{"compound": "Cu3Zn2Ga", "space_group": "P4/mmm", "method": "DFT-r2SCAN", "formation energy [eV/atom]": -0.08}
{"compound": "Cs2LiAs7", "space_group": "R3m", "method": "DFT-HSE06", "computed least direct gap [eV]": 1.62}
{"compound": "GaSiAs", "space_group": "#19", "method": "r²SCANh", "computed band gap [eV]": 1.09}
{"compound": "AlSbO4", "space_group": "#109", "system": "temperature: 300", "method": "DFT-r2SCAN", "lattice thermal conductivity in its best direction at 300 K by the Boltzmann equation in r2SCAN [W/(m K)]": 31.24, "mean lattice thermal conductivity with one isotope of each element at 300 K by the Boltzmann equation in r2SCAN [W/(m K)]": 28.78, "share of the heat-carrying phonons' scattering that is by four-phonon collisions at 300 K by the Boltzmann equation in r2SCAN [%]": 1.8, "free path beyond which half of the heat is carried at 300 K by the Boltzmann equation in r2SCAN [nm]": 81.5, "lattice thermal conductivity along a at 300 K by the Boltzmann equation in r2SCAN [W/(m K)]": 27.24, "lattice thermal conductivity along b at 300 K by the Boltzmann equation in r2SCAN [W/(m K)]": 27.24}
{"compound": "lithium gallium chromium oxide LiGaCr4O8", "space_group": "#216", "system": "(311) facet", "method": "r²SCAN+U", "remark": "may be polar", "surface energy [J/m2]": 1.63}
{"compound": "manganese boride MnB", "space_group": "#141", "method": "DFT-r2SCAN", "largest atomic moment [μB]": 2.25, "magnetisation [T]": 1.52, "size of the spin polarisation at Fermi level [%]": 6, "lead of parallel spins over the best other order [meV per magnetic atom]": 11, "experimental value": "MnB (Pnma): saturation moment per atom = 0.96 μB (extrapolated to 0 K)"}
{"compound": "rhodium oxide RhO2", "space_group": "#60", "method": "r²SCAN+rVV10", "shear modulus [GPa]": 110, "Young's modulus [GPa]": 288}
{"compound": "CsZnInAs2", "space_group": "P21/c", "method": "HSE06+D3", "computed least direct gap [eV]": 0.86, "density [g/cm³]": 5.78, "energy above competing phases [meV/atom]": -22}
{"compound": "CuB6Se2", "space_group": "C2/c", "system": "temperature: 300", "method": "Boltzmann equation in r²SCAN", "mean width of the phonons, as a share of their frequency, in r2SCAN at 300 K [%]": 4.1, "share of the lattice thermal conductivity that is tunnelling between modes at 300 K by the Boltzmann equation in r2SCAN [%]": 12.64}
{"compound": "IrAlSi6", "space_group": "R-3", "system": "gap: HSE06, wavelength: 633, thickness: 500", "method": "r²SCAN with independent particles and HSE06's gap, where absorption reaches 1 per μm", "remark": "by direct transitions alone, 0.64 eV above the indirect gap", "photon energy at which absorption reaches 1 per μm [eV]": 1.54}
{"compound": "NOF3", "space_group": "#164", "method": "r²SCAN+rVV10", "magnetic moment [μB/atom]": 0.00}
{"compound": "zinc-blende MgTe", "system": "temperature: 600, bands: hse06, carriers: electrons, doping: 19", "method": "strained cells' levels (r²SCAN, without spin-orbit coupling)", "electrons' deformation potential [eV]": 3.4}